| formula | space group | system | functional | result |
|---|---|---|---|---|
| rhombohedral Pt2Bi3Br2 | R-3m, #166 | - | r²SCAN+D4 | magnetic moment per atom 0.00 μB per atom |
| Heusler Au2CuAl | - | - | PBEsol | bulk elastic modulus 161 GPa |
| GaAlTe2 | Cmc21 | neutral Al vacancy, Al-rich | r²SCAN+rVV10 | E_f 1.68 eV |
| monoclinic Sr3PtZr2O9 | P2_1/c, #14 | - | HSE06 | calculated minimum direct band gap 4.05 eV |
| hexagonal Zr3C2Sb | P6_3/mmc, #194 | - | r²SCAN, with faces that a learned potential relaxed and DFT didn't | E_f (5 nm NP, from slabs relaxed by MLIP, not DFT) -0.692 eV per atom |
| tetragonal Ba2La7As3S6 | I4/mmm, #139 | - | r2SCAN | E_form -2.23 eV per atom |
| defect chalcopyrite CdIn2Te4 | I-4, #82 | - | r²SCAN+rVV10 | E_form -0.47 eV per atom |
| LaAl3O6 | C2/c | (10-1) surface | r2SCAN | valence band maximum below the vacuum level 6.86 eV |